Simulation summary

tetragonal SrPbF4 in P4/mmm, No. 123 by r²SCAN+rVV10, harmonic => r2SCAN frequency of the lowest optical mode at Γ (negative values denote imaginary frequencies) 83 cm^-1, frequency of the top phonon branch at Γ at the r2SCAN level, ignoring LO-TO splitting 349 cm^-1, DFT (r2SCAN) frequency of the lowest-lying period-doubling lattice mode (imaginary taken as negative) 49 cm^-1, r2SCAN most negative phonon frequency (0 if no imaginary modes) 0 cm^-1, maximum phonon wavenumber at the r2SCAN level 367 cm^-1, average phonon frequency (r2SCAN) 190 cm^-1
orthorhombic Li4MoTc2O12 in Pnma, No. 62 by r2SCAN => formation energy per atom -2.0 eV/atom
orthorhombic BaNiAs2 in Cmcm, No. 63 by HSE06 => calculated Eg 0.8 eV
Ac2Mg3N4 in P-3m1 by r2SCAN => total magnetic moment per atom 0.0 μ_B/atom
trigonal Zr2SnSe6 in P-31m, No. 162 by HSE06 => calculated lowest direct bandgap 0.83 eV
orthorhombic KCeGa8 in Cmmm, No. 65 by r2SCAN => maximum local moment m_max 1.07 μB, volume magnetization μ0M 0.00 T, magnitude of the spin polarization at the Fermi level 0.0 %, FM stabilisation energy against the most favourable competing order -23 meV per magnetic atom
Cs2ThO3 in P63/mcm by r²SCAN+rVV10 => ρ_calc 6.92 g/cm³, energy relative to the most stable decomposition products -21 meV/atom, cohesive energy 5.49 eV/atom; vs lab value: Cs2ThO3 (cubic): density 6.349 g/cm³ (theoretical (X-ray) density)
tetragonal W4ReSi2B in I4/mcm, No. 140 by r2SCAN => V/N 13 Å³/atom